compound & symmetry & theory & remark & result \\
\hline
BaRh2Sn intermetallic & R-3m & r2SCAN meta-GGA & - & average volume per atom 25.3 Å^3/atom \\
Ba3Ca3BiSb2H3 & R32 & AM05 & - & formation energy -0.78 eV/atom \\
erbium disilicide & P6/mmm & DFT (PBEsol) & not the ground state & average volume per atom 17.8 Å^3/atom \\
InAl2P2N & I-4m2 & DFT (PBEsol) & - & C13 77.11 GPa; C33 105.5 GPa; C44 51.25 GPa; ν (Hill average) 0.304; theoretical Vickers hardness (H_v, empirical model) 6.646 GPa; longitudinal wave speed c_L in a polycrystal 6.380 km/s \\